Calculated properties

crystal	space group	functional	width of the fully spin-polarized energy window below the VBM [eV]	E_CBM(opposite spin) − E_CBM [eV]
RbNaNpCl6	P-31c	r²SCAN+U	0.64	0.66
Na6GaF12	R-3	r²SCAN	0.02	6.01
AmSb5O12	R-3m	r²SCAN	1.42	1.85
Tl2HgNpBr6	R3	r²SCAN+U	0.06	0.78
CaPuGe2O7	C2	r²SCAN+U	1.04	0.98
NaCrVF6	P-31c	r²SCAN+U	4.98	0.88
KGaUCl6	P-31c	r²SCAN+U	0.53	0.89
Ca2EuTaO6	Pc	r²SCAN	0.31	3.76
RbCaPuCl6	P-31c	r²SCAN+U	1.96	1.67
Co3Mn2Cr3O16	Cm	r²SCAN+U	0.62	0.45
C30H26Cu3N4O10	P-1	r²SCAN+rVV10	0.06	0.26
CrTiF6	C2/m	r²SCAN+U	4.30	0.89
SrLaTi2O6	Pc	r²SCAN+U	3.16	0.31
Li2CdUS4	P2/m	r²SCAN	1.34	0.81
C10H10MnN8O6	P-1	r²SCAN+rVV10	1.24	0.02
K2MoF6	P-3m1	r²SCAN+U	2.98	1.04